DFT results

Formula & Space group & System & Functional & Remark & Result \\
\hline
La3RuTe & C2/m & (010) slab, 8.6 Å film & DFT (PBEsol) & - & electronic DOS in a window of about ±0.2 eV centered on the Fermi energy 0.762 states/eV per atom \\
AgInSn2 & P4/mmm & (110) surface, 9.3 Å film & HSE06 hybrid DFT & - & electronic DOS in a window of about ±0.2 eV centered on the Fermi energy 0.382 states/eV per atom \\
AuAgIn & I4mm & (110) slab, 12.6 Å film & r2SCAN+SOC & - & electronic DOS in a window of about ±0.2 eV centered on the Fermi energy 0.313 states/eV per atom \\
La2SeSTe4 & Amm2 & - & MS0 & - & electronic DOS in a window of about ±0.2 eV centered on the Fermi energy 0.159 states/eV per atom \\
ordered InAs0.25Sb0.75 & C2/m & (010) slab, 4.2 Å film & r2SCAN meta-GGA & doubtful & electronic DOS in a window of about ±0.2 eV centered on the Fermi energy 0.308 states/eV per atom \\
MoPt3Pd3 & P63/m & (0001) slab, 11.2 Å film & vdW-DF3-opt2 & - & electronic DOS in a window of about ±0.2 eV centered on the Fermi energy 0.876 states/eV per atom \\
RhCuSe4 & P2/m & (100) slab, 14.4 Å film & DFT (PBEsol) & - & electronic DOS in a window of about ±0.2 eV centered on the Fermi energy 0.422 states/eV per atom \\
SrLaIr2Ge4 & Amm2 & (010) slab, 6.6 Å film & HSE06 hybrid DFT & - & electronic DOS in a window of about ±0.2 eV centered on the Fermi energy 0.517 states/eV per atom \\
HfV2P & Cmcm & (100) slab, 8.3 Å film & HISS & - & electronic DOS in a window of about ±0.2 eV centered on the Fermi energy 0.406 states/eV per atom \\
Sc2HfGe2 & P4/mbm & (100) surface, 10.7 Å film & AM05 & - & electronic DOS in a window of about ±0.2 eV centered on the Fermi energy 1.229 states/eV per atom \\
Ni8Sb & I4/mmm & (101) slab, 12.9 Å film & r2SCAN meta-GGA & - & electronic DOS in a window of about ±0.2 eV centered on the Fermi energy 1.115 states/eV per atom; spin polarization near the Fermi level -60.35 %; max. atomic spin moment ms 0.636 μB \\
CrRh2 & Cmcm & (010) slab, 13.7 Å film & DFT (PBEsol) & - & electronic DOS in a window of about ±0.2 eV centered on the Fermi energy 1.346 states/eV per atom \\